| Formula | Case | Theory | Remark | Net Rh growth per cycle (400 °C) [atoms/nm²] |
|---|---|---|---|---|
| thermal atomic layer deposition of rhodium on Rh(111) with Rh(EtCp)(chd) as the precursor and NH3 as the co-reactant | doses: 10 Pa for 2 s then 100 Pa for 10 s, with 5 s purges, chd: 1,3-cyclohexadiene | a mean-field microkinetic model on optB88-vdW//rev-vdW-DF2 (worse than guessing on published processes) | this model missed its lab check; the model has no sink for the precursor's carbon, so any that stays limits growth; self-limited growth, with solid C favoured | 0.33 |